MgPbO₂ (magnesium lead oxide) [No. 99] was studied in DFT-LDA, where its CBM effective mass equals 0.31 m₀.
Within r2SCAN meta-GGA, Ga3Al2N5 [R3m] (+0.75% biaxial strain in the (0001) plane) is found to have a CBM effective mass of 0.23 m₀.
ordered Ga₀.₇₅Al₀.₂₅N [No. 8] was studied in r2SCAN meta-GGA, where its CBM effective mass equals 0.22 m₀.
ZrSi2O6 [C222] was studied in DFT (PBEsol), where its CBM effective mass equals 0.62 m₀.
SnTiS₄ (tin titanium sulfide) [No. 156] (in the SnGeS₄ lattice) was studied in r2SCAN meta-GGA, where its CBM effective mass equals 0.89 m₀.
aluminium tantalate [No. 4] was studied in DFT-LDA, where its CBM effective mass equals 2.22 m₀.
Sb₄GaVO₁₀ [No. 8] ((001)-plane biaxial strain: -2.4%, cell clamped out of plane) was studied in DFT (PBE) (remark: doubtful), where its CBM effective mass equals 3.59 m₀.
NaCl-type sodium iodide (-4.5% uniaxial strain parallel to [111]) was studied in DFT (PBEsol), where its CBM effective mass equals 0.26 m₀.
Within DFT (PBE), YCrO3 [Pnma] (-1% biaxial strain in the (100) plane) (remark: not the ground state; doubtful) is found to have a CBM effective mass of 2.44 m₀.
Within DFT (PBEsol), ordered Al₀.₄Sc₀.₆N [No. 12] is found to have a CBM effective mass of 0.32 m₀.
Within DFT (PBEsol), alpha-aluminium arsenate ((0001)-plane biaxial strain: +1.5%) is found to have a CBM effective mass of 0.51 m₀.
Within DFT (PBEsol), Cs₂SnSe₃ (cesium tin selenide) [No. 12] is found to have a CBM effective mass of 0.35 m₀.